Computed values

Within PBEsol (partly with r²SCAN force constants) + T-matrix and Boltzmann transport, a vacancy on Sn's site in rutile SnO2 (space group P42/mnm) (charge -4, no free-carrier scattering, 1e20 defects/cm³, averaged over directions) (remark: the same calculation in r2SCAN missed its lab check on dopants that give free carriers; the defect's scattering is probably a little low; the change in the bonds probably reaches beyond the atoms calculated; a lower structure may have been missed; this charge state may not be the stable one) is found to have a lattice thermal conductivity at 300 K with a boundary scattering length of 20 nm of 7.37 W/m·K, a lattice thermal conductivity at 300 K with a boundary scattering length of 100 nm of 11.1 W/m·K and a lattice thermal conductivity at 300 K with a boundary scattering length of 1000 nm of 15.5 W/m·K.
Within DD-RSH-CAM, substitutional Y on the Mo site in 2H-moly disulfide (remark: the carriers may be the host's own; this method missed its lab check) is found to have an E(0/-1) - E_VBM of 0.11 eV, an E_CBM - E(0/-1) of 1.36 eV, an E(-1/-2) - E_VBM of 0.88 eV and an E_CBM - E(-1/-2) of 0.59 eV.
Tricarbonyl(trimethylenemethane)ruthenium adsorbed on a full inhibitor layer of butylphosphonic acid (bound by BuPO3H2 + OH* → PC4H10O3* + H2O; 3.4 per nm²), less one molecule per cell, on a-TiO2 with a surface OH coverage of 4.1 per nm² (1.46 nm² cell) was studied in optB88-vdW//r²SCAN+rVV10 (remark: not checked against measurements; a better pose may have been missed; one patch of a glass that a learned potential made; the reference layer relaxed to a lower form), where its molecular E_ads, negative for exothermic adsorption equals -0.70 eV.
An O atom (bonded to 2 In, 1 Ga and 1 Zn; 3.95 Å from the defect) at interstitial H (charge -1; as a hydroxyl; nearest metals Ga at 2.6 Å, Zn at 2.6 Å, Zn at 2.8 Å, In at 2.9 Å and In at 3.1 Å) in InGaZnO4 in the amorphous state was studied in r²SCAN (remark: such values missed their lab check; a learned potential made the glass; metals trap two of the electrons, and in HSE06 such forms are almost never as stable as charge +1), where its ¹⁷O C_Q equals 4.30 MHz and its quadrupolar asymmetry equals 0.65.
the aqueous cleavage of the Sn-O bond of Sn(OH)3-OIn(OH)2(H2O) (a cluster model of an oxide of In, Ga, Zn or Sn, such as IGZO or ITO) by OH⁻ (3 further explicit waters, etchant at 1 mol/L, hydrolysis) was studied in PBE0-D3(BJ)/SMD//B3LYP-D4 (remark: this method missed its lab check; the change with temperature is unreliable; the metal has fewer neighbors than in many solids, so may react far more easily than its film; the metal may hold too few waters; ωB97M-V's barriers on metals are below measured ones; forms with a further bridge, which can be much lower, were left out), where its log10(k_Eyring/s⁻¹) per bond at 80 °C with 1 mol/L etchant equals 7.2.
A vacant Al site next to a vacant As site in zinc-blende aluminium arsenide (charge -2, atom: As with 3 Al at 2.40 to 2.42 Å, 2.2 Å from the defect) was studied in r²SCAN ΔSCF (remark: such values missed their lab check), where its As 3d core-level binding energy shift from the defect-free crystal equals -1.49 eV, its initial-state term of ΔE_B(As 3d) (defective minus perfect crystal) equals -1.44 eV and its screening contribution to the As 3d binding-energy shift with respect to the pristine crystal equals -0.05 eV.
A Ga atom (bonded to 4 O at 1.82 to 1.86 Å) in amorphous phase of In-Ga-Zn-O with 2:1:1 cation stoichiometry (defect-free, quenched sample 1) was studied in LAK on r²SCAN geometries (remark: such values missed their lab check; a learned potential made the glass), where its ⁷¹Ga C_Q equals -15.0 MHz.
Within r²SCAN+rVV10, Ni-doped polar orthorhombic ZrO2 (Pca2₁) with Ni on 6.25% of cation sites and charge-compensating vacancies on 3.12% of O sites (stress-free, one quasi-random Zr30Ni2O62 cell) is found to have an ECN(Ni) of 5.0, a mean bond distance of Ni to its bonded neighbours of 2.055 Å, an ECN(Zr) of 6.5, a mean bond distance of Zr to its bonded neighbours of 2.138 Å, an ECN(O) of 3.4 and a mean bond distance of O to its bonded neighbours of 2.134 Å.